Calculated properties

When NaCu4SO3 (P3m1) is calculated with DFT-PBE (remark: doubtful: the cell and its end members may not have kept one structure), the ΔH_mix relative to NaCu4S4 (P-3m1) and NaCu4O4 (P-3m1) is 60.94 meV per atom.